Computed values

With r2SCAN+rVV10, we obtain for orthorhombic BrISn (Pnma) a calculated E_gap of 2.5 eV. With hybrid DFT (HSE06), we obtain for Li3GaAl2O6 (C2/m) a calculated E_gap of 7.2 eV.